InGaSe2 (space group P63mc), 2D sheet, 3-layer slab; HSE06@PBE (remark: doubtful); electron affinity: 4.61 eV